[r2SCAN+rVV10] L10 PtZn: total magnetic moment per atom = 0.00 μB/atom
[DFT-r2SCAN] orthorhombic La3Th3Si4 (Amm2): total magnetic moment per atom = 0.00 μB/atom
[DFT-r2SCAN] orthorhombic SrMoO3: total magnetic moment per atom = 0.00 μB/atom
[DFT-PBEsol] hexagonal Li3V2Sb4 (P63/mmc) (remark: the magnetic order is undecided): total magnetic moment per atom = 0.08 μB/atom
[DFT-r2SCAN] Mg4ZnO5 (C2/m): total magnetic moment per atom = 0.00 μB/atom
[r2SCAN+rVV10] rhombohedral Rb6Au2Se (R-3m): total magnetic moment per atom = 0.00 μB/atom
[DFT-r2SCAN] CdBeSi2N4 (I-4): total magnetic moment per atom = 0.00 μB/atom
[r2SCAN+rVV10] tetragonal Rb2K4Co2O5 (P42/mnm): total magnetic moment per atom = 0.00 μB/atom
[DFT-r2SCAN] HfGeO4 (I41/a): total magnetic moment per atom = 0.00 μB/atom
[DFT-r2SCAN] Ba3Zr2S7 (I4/mmm): total magnetic moment per atom = 0.00 μB/atom
[r2SCAN+rVV10] orthorhombic ScAlTe3 (Ama2): total magnetic moment per atom = 0.00 μB/atom
[DFT-r2SCAN] orthorhombic RbCuO2 (Cmcm): total magnetic moment per atom = 0.00 μB/atom
[DFT-r2SCAN] monoclinic HgNb2O6 (C2/m): total magnetic moment per atom = 0.00 μB/atom
[r2SCANh] monoclinic Na2Pb3S4 (C2/c): total magnetic moment per atom = 0.00 μB/atom
[DFT-HSE06] monoclinic Ca2Fe7O11 (C2/m): total magnetic moment per atom = 0.00 μB/atom
[DFT-r2SCAN] η2-CuAl: total magnetic moment per atom = 0.00 μB/atom
[r2SCANh] orthorhombic Ba2MnTe3 (Pnma): total magnetic moment per atom = 0.00 μB/atom
[r2SCAN+rVV10] Fe5Ge2 (C2/m): total magnetic moment per atom = 1.86 μB/atom
[DFT-r2SCAN] La2Ru (Pnma): total magnetic moment per atom = 0.00 μB/atom
[DFT-r2SCAN] triclinic Li4ZrNbTe2O12 (P1): total magnetic moment per atom = 0.00 μB/atom
[DFT-r2SCAN] orthorhombic Y3CS2 (Immm): total magnetic moment per atom = 0.00 μB/atom
[DFT-r2SCAN] monoclinic NaAlP (C2/m): total magnetic moment per atom = 0.00 μB/atom
[r2SCAN+U] tetragonal Sr2FeAlO6 (P4/mmm): total magnetic moment per atom = 0.41 μB/atom
[r2SCAN+rVV10] tetragonal SrPdGe3 (I4mm): total magnetic moment per atom = 0.00 μB/atom